DFT results

According to DFT (r2SCAN), monoclinic AgO4Se in C2/c (calculated at 300 K) has a median speed (heat carriers along the worst direction) of 0.98 km/s and a median lifetime (heat carriers along the worst direction) of 9.7 ps. At the r2SCAN+rVV10 level, In$_4$Se$_3$S$_2$ in C2/m (at 300 K) shows a median speed (heat carriers along the best direction) of 1.5 km/s and a median lifetime (heat carriers along the best direction) of 6.9 ps. According to r2SCAN+rVV10, Mn2PtS6 in C2/m (at 600 K) has a median speed (heat carriers along the best direction) of 2.5 km/s and a median lifetime (heat carriers along the best direction) of 18 ps. According to r2SCAN+rVV10, BaAgScTe$_3$ in P2$_1$/m (at 300 K) has a median speed (heat carriers along the worst direction) of 1.2 km/s and a median lifetime (heat carriers along the worst direction) of 22 ps. According to r2SCAN+U, MgNi$_4$O$_8$ in R$\bar{3}$m (at 300 K) has a median speed (heat carriers along the best direction) of 3.6 km/s and a median lifetime (heat carriers along the best direction) of 19 ps. At the r2SCAN+rVV10 level, W$_3$MoTe$_2$Se$_6$ in P$\bar{6}$m2 (at 600 K) shows a median speed (heat carriers along the best direction) of 2.1 km/s and a median lifetime (heat carriers along the best direction) of 23 ps. At the DFT (r2SCAN) level, BaSi2O5 in Pnma (at 300 K) shows a median speed (heat carriers along the best direction) of 2.1 km/s and a median lifetime (heat carriers along the best direction) of 1.7 ps. At the r2SCAN+rVV10 level, VO$_2$F in Pnma (at 300 K) shows a median speed (heat carriers along the best direction) of 3.0 km/s and a median lifetime (heat carriers along the best direction) of 3.1 ps. According to DFT (r2SCAN), MnTa2Se4 in C2/m (at 300 K) has a median speed (heat carriers along the worst direction) of 1.2 km/s and a median lifetime (heat carriers along the worst direction) of 12 ps. According to DFT (r2SCAN), TaON in I4$_1$md (at 300 K) has a median speed (heat carriers along the best direction) of 2.6 km/s and a median lifetime (heat carriers along the best direction) of 9.4 ps. According to r2SCAN+U, Ag2NiRhF8 in P2/m (at 300 K) has a median speed (heat carriers along the worst direction) of 2.1 km/s and a median lifetime (heat carriers along the worst direction) of 3.0 ps. According to r2SCAN+rVV10, CuSeO$_3$ in P2$_1$/c (at 300 K) has a median speed (heat carriers along the worst direction) of 1.4 km/s and a median lifetime (heat carriers along the worst direction) of 16 ps. According to r2SCAN+rVV10, ilmenite-type TlSbO3 in R-3 (at 300 K) has a median speed (heat carriers along the best direction) of 1.8 km/s and a median lifetime (heat carriers along the best direction) of 3.5 ps. At the DFT (r2SCAN) level, Ba2Ca2Cu3HgO8 in P4/mmm (at 600 K) shows a median speed (heat carriers along the worst direction) of 1.4 km/s and a median lifetime (heat carriers along the worst direction) of 15 ps. At the DFT (r2SCAN) level, Sr2ScAlS5 in Cmc21 (at 600 K) shows a median speed (heat carriers along the best direction) of 1.6 km/s and a median lifetime (heat carriers along the best direction) of 2.0 ps. According to DFT (r2SCAN), HoBi$_2$O$_4$Br in P4/mmm (at 300 K) has a median speed (heat carriers along the best direction) of 1.9 km/s and a median lifetime (heat carriers along the best direction) of 17 ps. According to DFT (r2SCAN), GaCrS$_3$ in Pnma (at 300 K) has a median speed (heat carriers along the worst direction) of 1.8 km/s and a median lifetime (heat carriers along the worst direction) of 85 ps. At the DFT (r2SCAN) level, RbCrSe$_2$ in R3m (at 300 K) shows a median speed (heat carriers along the worst direction) of 1.6 km/s and a median lifetime (heat carriers along the worst direction) of 12 ps. According to r2SCAN+rVV10, Bi2In4S9 in P21/m (at 300 K) has a median speed (heat carriers along the worst direction) of 1.2 km/s and a median lifetime (heat carriers along the worst direction) of 12 ps. At the r2SCAN+rVV10 level, ordered Bi$_2$Te$_{2.5}$S$_{0.5}$ in Cm (at 300 K) shows a median speed (heat carriers along the best direction) of 1.1 km/s and a median lifetime (heat carriers along the best direction) of 15 ps. At the r2SCAN+rVV10 level, stibnite Sb2S3 in Pnma (at 300 K) shows a median speed (heat carriers along the best direction) of 1.8 km/s and a median lifetime (heat carriers along the best direction) of 4.5 ps. At the DFT (r2SCAN) level, monoclinic Na2O10Te2U in C2/m (calculated at 300 K) shows a median speed (heat carriers along the best direction) of 2.4 km/s and a median lifetime (heat carriers along the best direction) of 3.8 ps. According to DFT (r2SCAN), AgPd$_2$S$_3$ in P$\bar{3}$m1 (at 600 K) has a median speed (heat carriers along the best direction) of 1.3 km/s and a median lifetime (heat carriers along the best direction) of 1.8 ps. At the r2SCAN+U level, Li$_2$CrVO$_4$ in C2/m (at 600 K) shows a median speed (heat carriers along the best direction) of 3.4 km/s and a median lifetime (heat carriers along the best direction) of 1.1 ps. At the r2SCAN+rVV10 level, ordered Ga$_{0.5}$Al$_{0.5}$Te in P$\bar{6}$m2 (at 600 K) shows a median speed (heat carriers along the best direction) of 1.5 km/s and a median lifetime (heat carriers along the best direction) of 20 ps. According to r2SCAN+rVV10, RaFe$_2$Se$_4$ in I4/m (at 600 K) has a median speed (heat carriers along the worst direction) of 1.5 km/s and a median lifetime (heat carriers along the worst direction) of 4.7 ps. At the r2SCAN+rVV10 level, NiMnFeS$_3$ in P2$_1$/m (at 300 K) shows a median speed (heat carriers along the best direction) of 2.5 km/s and a median lifetime (heat carriers along the best direction) of 22 ps. According to DFT (r2SCAN), α-Cu3V2O8 in P-1 (at 300 K) has a median speed (heat carriers along the best direction) of 2.1 km/s and a median lifetime (heat carriers along the best direction) of 3.8 ps. According to r2SCAN+rVV10, BaSrGaGeN in P2$_1$/m (at 600 K) has a median speed (heat carriers along the best direction) of 1.6 km/s and a median lifetime (heat carriers along the best direction) of 5.1 ps. According to DFT (r2SCAN), BaNi$_2$S$_4$ in P2$_1$/m (at 300 K) has a median speed (heat carriers along the worst direction) of 1.8 km/s and a median lifetime (heat carriers along the worst direction) of 24 ps. According to DFT (r2SCAN), Ca$_2$ZnHfS$_5$ in Cmc2$_1$ (at 300 K) has a median speed (heat carriers along the worst direction) of 1.2 km/s and a median lifetime (heat carriers along the worst direction) of 7.0 ps. According to DFT (r2SCAN), ZnAs in P$\bar{1}$ (at 300 K) has a median speed (heat carriers along the best direction) of 1.8 km/s and a median lifetime (heat carriers along the best direction) of 11 ps.